Simulation summary

Task: estimate the r²SCAN result for an O atom (bonded to 1 In, 1 Ga and 1 Zn; 2.80 Å from the defect) at an O vacancy holding one H (charge -1; as H on metal; the missing O was bonded to 1 In, 1 Ga and 1 Zn; nearest metals In at 1.5 Å, Ga at 1.6 Å, Ga at 2.6 Å, Ga at 3.5 Å and Ga at 3.6 Å) in InGaZnO4 in the amorphous state (remark: not checked against measurements; a learned potential made the glass; the structure isn't a minimum in HSE06; metals trap two of the electrons, and in HSE06 such forms are almost never as stable as charge +1; without the cell's charged background, about 0.2 eV higher per unit of positive charge; with the core hole its sign may differ).
Answer: initial-state O 1s binding-energy shift (relative to its element's mean in the defect-free film) -0.45 eV and initial-state O 1s binding-energy shift (relative to the same atom without the defect) -0.17 eV